DFT results

amorphous InGaZnO4 of low density (5.24 g/cm³), O atom (bonded to 2 In and 2 Zn at 1.96 to 2.22 Å), defect-free, quenched sample 3; HSE06 on r2SCAN geometries (remark: such values missed their lab check; a learned potential made the glass); C_Q(¹⁷O): 2.95 MHz